compound, functional, result
"germanium diffusing via Si⁰–Si³⁺–O at the SiO2/Si(110) interface (model A, entry 13, Si–Si bond length 2.39 Å, Si–O–Si bond angle 137°)", "HSE06 (VASP, on relaxed structures, arrangements: 3)", energy change in the hop 0.530 eV
"Ga for Si in plane 3 (site 4, with 4 Si as neighbours) at a contact of amorphous Ti0.33Si0.67 on Si, sample 2", "r²SCAN (VASP, relaxed)", segregation energy from the bulk -0.62 eV; shift of the electron barrier 0.500 eV; volume added by the dopant -2.25 Å³
"Se_Si at the a-Pt0.50Si0.50/Si contact (plane 1, site 1, 4 Si neighbours, sample 1)", "r²SCAN (our DFT code, on VASP's structure, k points: 4)", segregation energy from the bulk -1.53 eV; shift of the electron barrier -0.492 eV
"P hopping along Si⁰-Si¹⁺-O at a rough Si(001)/SiO2 interface (entry 29: Si-Si 2.36 Å, Si-O-Si 144°)", "HSE06 (CP2K, on relaxed structures, arrangements: 3, force limit: 0.02, mesh basis: TZV2P)", energy change in the hop -0.170 eV
the insertion of N(NH2) into H3Si-SiH2CH3, "MP2 (PySCF, basis: jun-cc-pV(Q+d)Z)", reaction energy -339.53 kJ/mol
"C at film void site 3 (neighbors Ti ×1, Si ×3) in a-Ti0.50Si0.50/Si contact stack sample #1", HSE06 + SOC, segregation energy from the bulk -0.13 eV; shift of the electron barrier -0.005 eV
Σ13(510) boundary of W with F occupying interstitial position 1, "LDA (SIESTA, on a learned potential's structure, basis: double-ζ polarised, mesh ang: 28, transmission mesh ang: 130)", specific resistance 1.295 fΩ m²
AlH + H3Si–OCH3 insertion reaction, MP2 (PySCF), binding energy of the complex 53.61 kJ/mol
a Σ3(111) grain boundary in Mo with its roomy atom taken out, "r²SCAN (our DFT code, on a learned potential's structure, mesh ang: 28, transmission mesh ang: 130)", specific resistance 0.753 fΩ m²
"wide sample 9 of the a-Ti0.50(Si,Ge)0.50/Si0.5Ge0.5 interface with the Ge atom at film site 5 replaced by B (coordination shell of 2 Ti, 2 Ge and 2 Si)", "r²SCAN (VASP, relaxed, force limit: 0.01)", segregation energy from the bulk 0.08 eV; shift of the electron barrier 0.012 eV; volume added by the dopant -11.8 Å³
"elementary silicon diffusion step along the O–Si⁴⁺–O linkage in model A of the Si(001)–SiO2 boundary with +0.3% applied strain (around site 17, Si–O–Si = 142° and 165°)", "r²SCAN (VASP, on a learned potential's structure)", migration barrier 0.34 eV
"B_Si at the a-Ti0.50Si0.50/Si contact (plane 5, site 1, 4 Si neighbours, sample 5)", "r²SCAN (VASP, relaxed, cells: 2)", segregation energy from the bulk -0.79 eV; shift of the electron barrier 0.909 eV; volume added by the dopant -10.9 Å³